Compound & Space group & System & Method & Result & measured \\
\hline
MgSnV2O8 & Amm2, #38 & - & PET-OMat-S (machine-learned potential) & frequency of the lowest Γ-point optical mode (negative values denote imaginary frequencies) -202.4 cm⁻¹ & - \\
Ru3Cu & P-6m2, #187 & - & PET-OMat-S (machine-learned potential) & frequency of the lowest Γ-point optical mode (negative values denote imaginary frequencies) 107.4 cm⁻¹ & - \\
GeSnO3 & Pm-3m, #221 & - & SevenNet-0 (machine-learned potential) & frequency of the lowest Γ-point optical mode (negative values denote imaginary frequencies) -244.0 cm⁻¹ & - \\
LiRuZn2 & Fm-3m, #225 & - & MACE-MPA-0 (machine-learned potential) & frequency of the lowest Γ-point optical mode (negative values denote imaginary frequencies) 141.3 cm⁻¹ & - \\
HfTaB2 & P4/mmm, #123 & same cell size and shape as HfTaC2 & MACE-MPA-0 (machine-learned potential) & frequency of the lowest Γ-point optical mode (negative values denote imaginary frequencies) 122.7 cm⁻¹ & - \\
PtAg3 & Pm-3m, #221 & - & SevenNet-0 (machine-learned potential) & frequency of the lowest Γ-point optical mode (negative values denote imaginary frequencies) 103.5 cm⁻¹ & - \\
double perovskite Cs2CuBiCl6 & - & - & PBE+D3 & frequency of the lowest Γ-point optical mode (negative values denote imaginary frequencies) 56.29 cm⁻¹ & - \\
ZrWTaC3 & P3m1, #156 & - & PET-OMAD-S (machine-learned potential) & frequency of the lowest Γ-point optical mode (negative values denote imaginary frequencies) 99.57 cm⁻¹ & - \\
LaYO3 & P3m1, #156 & biaxially strained by -1% in the (10-10) plane & SevenNet-l3i5+D3(BJ) (machine-learned potential) & frequency of the lowest Γ-point optical mode (negative values denote imaginary frequencies) 114.0 cm⁻¹ & - \\
GaAlAsSb & R3m & - & LDA & frequency of the lowest Γ-point optical mode (negative values denote imaginary frequencies) 53.54 cm⁻¹ & - \\
α-quartz SiO2 & - & under uniaxial strain of +1.5% in the [0001] direction & PBEsol & frequency of the lowest Γ-point optical mode (negative values denote imaginary frequencies) 117.2 cm⁻¹; orientationally averaged electronic relative permittivity εr,∞ 2.466 & unstrained SiO2 (α-quartz, P3121): electronic permittivity = 2.4 \\
Ca2ZrSnO6 & Fm-3m & - & PBEsol & frequency of the lowest Γ-point optical mode (negative values denote imaginary frequencies) -230.4 cm⁻¹ & - \\
BaCl2 & P-62m & -3% uniaxial strain along [0001], other dimensions held & PBEsol & frequency of the lowest Γ-point optical mode (negative values denote imaginary frequencies) 52.01 cm⁻¹; orientationally averaged electronic relative permittivity εr,∞ 3.460 & - \\
V2MoRu & Fm-3m, #225 & P = 1.5 GPa & PBEsol & frequency of the lowest Γ-point optical mode (negative values denote imaginary frequencies) 204.1 cm⁻¹ & - \\
BaB6 & Pm-3m & - & RPBE+D3 & frequency of the lowest Γ-point optical mode (negative values denote imaginary frequencies) 184.0 cm⁻¹ & - \\
Au2Cu2In3Sn & Pmm2, #25 & - & PBE & frequency of the lowest Γ-point optical mode (negative values denote imaginary frequencies) 32.49 cm⁻¹ & - \\